r2SCAN meta-GGA run on RbCuS in I4/mmm, started as I-4m2 finished: ρ = 3.053 g/cm^3, mean distance to the closest neighbouring atom = 2.521 Å, a = 10.89 Å, lattice parameter c = 6.644 Å, minimum nearest-neighbour distance for Cu = 2.131 Å